Computed values

| crystal | system | method | remark | result |
|---|---|---|---|---|
| B on Zr's site in amorphous ZrB2 | mean over sites | PBEsol on r²SCAN geometries | not checked against measurements; a learned potential made the glass | ΔE_sub, reference: bulk B, bulk Zr 3.77 eV |
| CH2CH2I adsorbed on Ru(0001) precovered with 2.9 PF3 per nm² | 1.02 nm² cell | rev-vdW-DF2 | an adsorbed state may be short-lived | d(C_ads–Ru_surf), shortest 2.17 Å; d(H_ads–Ru_surf), shortest 1.96 Å; d(I_ads–Ru_surf), shortest 2.69 Å; r_max(C–H), adsorbate-internal bonds 1.15 Å; intra-adsorbate C–C bond length 1.50 Å; C–I bond length in the adsorbate 2.33 Å |
| an O vacancy in amorphous In-Ta oxide (In:Ta = 5:1) | mean over sites | HISS + transition-state theory with r²SCAN prefactors | a learned potential made the glass; not checked against measurements; leaves out hops that are too fast for the theory, which lowers the mean | log10 of the vacancy hop rate (s⁻¹), lowest-barrier hop, charge state +2, 100 °C 2.8; log10 of the vacancy hop rate (s⁻¹), lowest-barrier hop, charge state +2, 250 °C 5.7; log10 of the vacancy hop rate (s⁻¹), lowest-barrier hop, charge state +2, 400 °C 6.6 |
| In/Ag(111) (single adatom, B step, triangular microfacet) | - | transition-state theory on PBEsol with r²SCAN+rVV10's prefactor | the same calculation in r2SCAN+rVV10 missed its lab check on barriers | hopping rate per path for step descent at 25 °C 2.9e+06 s⁻¹; hopping rate per path for step descent at 100 °C 3.7e+07 s⁻¹; hopping rate per path for step descent at 250 °C 6.8e+08 s⁻¹; hopping rate per path for step descent at 400 °C 3.4e+09 s⁻¹ |